Simulation summary

When SnCu2BeTe4 [I-4, No. 82] is calculated with r²SCAN, the lowest optical phonon frequency at Γ (imaginary shown as negative) is 59.73 cm⁻¹, the lattice thermal conductivity (κ_xx + κ_yy + κ_zz)/3 at room temperature is 8.560 W/m·K, the κ_L perpendicular to c at room temperature is 8.852 W/m·K, the c-axis lattice thermal conductivity at room temperature is 7.976 W/m·K and the Tr(κ_L)/3 at room temperature with zero isotopic mass variance is 8.786 W/m·K.
We ran PET-MAD-S 1.6+D3(BJ) (machine-learned potential) on ZnCd2MgS4 [Pmm2, No. 25] and found that its lowest optical phonon frequency at Γ (imaginary shown as negative) is 49.30 cm⁻¹, its lattice thermal conductivity (κ_xx + κ_yy + κ_zz)/3 at room temperature is 9.324 W/m·K and its Tr(κ_L)/3 at room temperature with zero isotopic mass variance is 9.683 W/m·K.
We ran MGGAC on Ge2MnTe4 [C2/m, No. 12] and found that its net magnetic moment μ is 0.54 μB/atom.
We ran LDA on NbAlBa2O6 [P4/mmm, No. 123] and found that its directionally averaged hole effective mass (harmonic mean) is 1.354 m₀.